Simulation summary

* SiO₂(0001) (α-quartz, bare, siloxane termination), reaction GaMe3 → GaMe2* + Me* (dissociative adsorption), slab area 1.44 nm² per cell: HSE06-D3(BJ)//r2SCAN+rVV10 with a ωB97M-V cluster correction (remark: r2SCAN+rVV10 missed its lab check on barriers; may be largely strain) reaction barrier with respect to the adsorbed initial state 3.01 eV, E_TS relative to the separated reactants 2.44 eV, overall reaction barrier, taken as the largest uphill energy difference from any earlier to any later state 3.01 eV
* Si(111) slab with the remaining surface sites capped by H atoms, reaction Br* + H* → HBr(g) (recombinative desorption) at two neighbouring top atoms (Si-Br and Si-H), slab area 1.15 nm² per cell: rev-vdW-DF2//r2SCAN+rVV10 (remark: r2SCAN+rVV10 missed its lab check on barriers; the products lie above the transition state; the saddle covers only part of the step) activation energy E_a 2.82 eV, overall barrier E_b (biggest climb from any state to a downstream state, up to and including desorption) 3.28 eV
* β-Si₃N₄(0001) with 6.0 Si-H and 6.0 NH per nm², etch step (*N)2(*NH)SiH + HF(g) + HF(g) → (*N)2(*NH)SiF + HF(g) + H2(g) (HF replacing H, with a second HF as the proton's relay), supercell cross-section 1.50 nm²: HSE06-D3(BJ)//r2SCAN+rVV10 with a ωB97M-V cluster correction (remark: r2SCAN+rVV10 missed its lab check on barriers) activation energy E_a with respect to the adsorbed reactant state 1.77 eV, barrier height relative to the separated reactants 0.90 eV, E(TS) − E(adsorbed products) 2.85 eV
* otherwise clean Ge(001)-2×1, reaction SbH* → Sb* + H* (decomposition of an adsorbed fragment; the group's H moves to a surface Ge atom that is three or more bonds from its site) bridging neighbouring atoms of two dimers in one row (Ge and Ge), 2.56 nm² cell: rev-vdW-DF2//r2SCAN+rVV10 (remark: r2SCAN+rVV10 missed its lab check on barriers) barrier height 1.03 eV, reverse activation barrier E_a(rev) 1.35 eV